According to rev-vdW-DF2//r2SCAN+rVV10, the reaction O-H* + SiMe3(NEt2) → O-SiMe2(NEt2)* + CH4 (first ligand exchange) on OH-terminated α-cristobalite SiO₂(101), 4.9 single SiOH/nm² (1.63 nm² cell) (remark: r2SCAN+rVV10 missed its lab check on barriers) has an activation barrier relative to the adsorbed state of 1.82 eV, a transition-state energy relative to the separated reactants of 0.94 eV, an Ea,rev (from adsorbed products) of 2.83 eV and an Ea,overall incl. desorption (largest energy increase from any state to a later one) of 1.82 eV.
At the r2SCAN+rVV10 level, the etch step (*Si)2(*SiCl)SiCl + NH3(g) → (*Si)2(*SiCl)Si(NH2) + HCl(g) (NH3 replacing Cl) on (2×1) Si(100) with one chlorine atom chemisorbed on each atom of the surface dimers (1.18 nm² cell) (remark: this method missed its lab check on barriers; a higher saddle may lie on the way; the saddle covers only a later part of the step) shows an energy barrier measured from the path's initial state of 0.57 eV, a transition-state energy relative to the separated reactants of 0.38 eV and an effective activation energy Ea,eff (largest rise from any state to any subsequent state, desorption included) of 0.58 eV.
According to rev-vdW-DF2//r2SCAN+rVV10, the reaction SiCl2* → SiCl* + Cl* (decomposition of an adsorbed fragment; the group's Cl moves to a surface Ge atom that is bonded to its site) bridging neighbouring atoms of two dimers in one row (Si and Si) on otherwise clean Si₀.₅Ge₀.₅(001)-(2×1) coherently strained to Si (−2.0% strain) (2.36 nm² cell) (remark: r2SCAN+rVV10 missed its lab check on barriers; one random arrangement of the alloy; the reference surface relaxed to a lower form) has a forward activation energy of 0.66 eV and an activation energy of the reverse reaction of 0.43 eV.
According to HSE06-D3(BJ)//r2SCAN+rVV10, the reaction benzaldehyde → C7H6O* (in which the surface's Si-N bond parts) on NH₂/NH-terminated amorphous Si₃N₄ (4.3 NH₂/nm², 4.3 NH/nm²) (1.16 nm² cell) (remark: r2SCAN+rVV10 missed its lab check on barriers; its edge-sharing tetrahedra may be unusually reactive; one patch of a glass that a learned potential made; the slab has a lower form) has an activation energy from the adsorbed state of 1.21 eV and a transition-state energy relative to the separated reactants of 0.32 eV.
At the rev-vdW-DF2//r2SCAN+rVV10 level, the reaction SiCl2(g) + CH3* → CH2(SiHCl2)* (insertion in a surface bond) at a surface Si atom at a step's edge on otherwise H-covered 4H-SiC(000-1) with bilayer steps (a neighbouring Si bears H, 2.62 nm² cell) (remark: not checked against measurements) shows an activation barrier relative to the adsorbed state of 2.11 eV, a transition-state energy relative to the separated reactants of 1.46 eV, an activation energy of the reverse reaction of 3.07 eV and an overall reaction barrier, maximum energy rise from any state to a subsequent state of 2.11 eV.
According to optB88-vdW//r2SCAN+rVV10, the reaction SiMe2(NMe2)2 → C6H17N2Si* + H* (by C-H scission, on the surface's metal atoms; SiMe2(NMe2)2 = bis(dimethylamino)dimethylsilane) on pristine TiN(100) (1.16 nm² cell) (remark: r2SCAN+rVV10 missed its lab check on barriers) has an activation energy from the adsorbed state of 1.60 eV and a transition-state energy relative to the separated reactants of 0.20 eV.
At the optB88-vdW//r2SCAN+rVV10 level, the reaction nPrCOOH → C4H7O2* + H* (by O-H scission; nPrCOOH = butanoic acid) on amorphous Al2O3 with 7.2 OH per nm² (1.11 nm² cell) (remark: r2SCAN+rVV10 missed its lab check on barriers; one patch of a glass that a learned potential made; the slab has a lower form) shows an activation energy from the adsorbed state of 0.35 eV and a transition-state energy relative to the separated reactants of -1.21 eV.